Calculated properties

When a shorted capacitor of polar (Pca21) Hf0.5Zr0.5O2 (001) between W(110) electrodes (8 cation planes thick, ordered alloy, bcc W strained to fit the film, abrupt single-domain model, polarization counted from cubic fluorite, with Zr in place of all the outermost cations at its top interface, at the bottom electrode) is calculated with TASK on r2SCAN+rVV10 geometries (remark: the same calculation in r2SCAN+rVV10 missed its lab check; includes any change in the interface's bonding), the switching-induced shift of the electron injection barrier (P away from minus toward the electrode) is -0.51 eV.

When the band of the rock of CH3 bonded to N (the 2nd highest in wavenumber of 3 such; one mode per cell) at the reacting site before the step SiMe3* → SiMe2* + Me* (earlier: SiMe3(NMe2) dissociates at its bond to NMe2) on Ir(111) (clean) (1.0 nm² cell) is calculated with r2SCAN+rVV10 (remark: not checked against measurements), the IR band intensity per simulation cell (electric field along the surface normal) is 0.0 km/mol.

We ran r²SCAN on interstitial Fe in alpha-Al2O3 in R-3c (charge +2, atom: Al with 6 O at 1.83 to 1.98 Å and 1 Fe at 2.22 Å, 2.2 Å from the defect) (remark: the ground state's spin is unsure) and found that its net Bader charge on Al in the ground state is 2.49 e and its change in Al Bader charge relative to the perfect crystal is -0.02 e.

We ran r2SCAN+rVV10 on rescaled rev-vdW-DF2 geometries on H occupying a subsurface interstitial site under the tetragonal MoSi₂(110) surface with mixed Mo/Si termination (1.9 H atoms/nm², most stable site 2.15 to 4.3 Å deep) (remark: the same calculation in rev-vdW-DF2 missed its lab check on pure metals) and found that its hydrogen absorption energy E_abs referenced to gas-phase 1/2 H₂ (negative values are exothermic) is 1.02 eV and its energy with respect to surface-adsorbed H is 1.32 eV.

When 6-layer WS₂ stacked AbA BcB CaC BcB AbA BcB from bottom to top (sites lettered from the bottom, anions in capitals) is calculated with r2SCAN+rVV10 (remark: not checked against measurements), the share of the VBM partial charge density in layer 6 from the bottom is 2 %, the conduction band edge Ec at 0.53 of the Γ–K distance from the zone center, relative to the vacuum level on the upper side is -4.073 eV, the layer-projected weight of the conduction band minimum (CBM) on layer 1 from the bottom is 5 %, the layer-projected weight of the conduction band minimum (CBM) on layer 2 from the bottom is 11 %, the layer-projected weight of the conduction band minimum (CBM) on layer 3 from the bottom is 15 % and the layer-projected weight of the conduction band minimum (CBM) on layer 4 from the bottom is 27 %.

When Pt on La's site in rhombohedral LaAlO3 in R-3c is calculated with HSE06 (remark: spin-orbit coupling matters here, and is left out; less sure for a partly filled d or f shell; r2SCAN misplaces the host's 4f levels; the host's gap may be too narrow), the ε(+3/+1) − Ev is 0.83 eV, the Ec − ε(+3/+1) is 4.65 eV, the ε(+1/0) − Ev is 1.42 eV, the Ec − ε(+1/0) is 4.06 eV, the ε(0/−1) − Ev is 2.51 eV and the Ec − ε(0/−1) is 2.97 eV.

When the reaction Si-O + H2O → Si-OH + H-O of one molecule with one Si-O bond in TiSi₂O₆ glass (at one 1.66 Å bond picked for a low transition state, with the attacked Si bonded to 4 O, and the leaving O to 1 Si and 1 Ti at an angle of 142° to the bond) is calculated with r2SCAN+rVV10 (remark: not checked against measurements; a learned potential made the glass; other bonds change too; the search is unsure in glasses with a metal; counted from a lower form of the glass), the pre-reactive complex energy relative to the separated reactants (free molecule and empty glass) is -0.47 eV.

We ran RPBE on an O vacancy close to the interface of a HfO₂/SiO₂ gate stack on Si₀.₅Ge₀.₅(001) biaxially strained to match Si (0.3 Å into the Si0.5Ge0.5 from interface 1, the upper (001) face of Si0.5Ge0.5 against SiO2, total charge 0, reaction: Si-Si + HF → Si-F + H-Si) (remark: one path at one site in one model; an end point may not be fully relaxed; more than one step, with one saddle converged; not checked against measurements) and found that its activation energy of the reverse reaction is 1.66 eV.

We ran ωB97M-V/C-PCM//B3LYP-D4 on the aqueous etch step in which HF and H₃O⁺ together break the Si-O bond of the Al-silicate cluster SiF₃-OAl(OH)₂(H₂O) (3 further explicit waters, etchant at 1 mol/L, its parts already together, associative path) (remark: this method missed its lab check; the metal has fewer neighbors than in many solids, so may react far more easily than its film; the metal may hold too few waters; forms with a further bridge, which can be much lower, were left out) and found that its overall free-energy barrier ΔG‡ (25 °C, largest climb from the reactants or any earlier minimum) is 42.8 kJ/mol and its log10 of the pseudo-first-order Eyring rate constant per bond in s⁻¹ at 25 °C and 1 mol/L preassociated etchant is 5.3.

We ran DD-PBE0 on HSE06 geometries on La on Zr's site next to Ta on Zr's site in monoclinic ZrO2 in P21/c (charge -1, spin 1/2, about C1 symmetry, nucleus: Ta with 7 O at 1.99 to 2.25 Å, part of the defect and with the most spin) and found that its net unpaired spin inside the atomic Voronoi polyhedron is 0.625 electrons.

When Mn diffusion by exchange with a vacancy in Ti₂AlN in P6₃/mmc (on Al's site, paired with a vacancy of Al) is calculated with PBEsol on r2SCAN geometries (remark: the same calculation in r2SCAN missed its lab check), the activation energy for diffusion with a frozen-in vacancy concentration is 0.83 eV.

When monoclinic (P21/c) Hf0.5Zr0.5O2 with Mg on 3.12% of the cation sites, compensating vacancies on 1.56% of the O sites and uncompensated vacancies on 1.56% of the O sites (stress-free, one quasi-random Zr16Hf15MgO62 cell) is calculated with HSE06 on r2SCAN+rVV10 geometries (remark: not checked against measurements), the calculated E_gap (counting any defect levels) is 2.60 eV.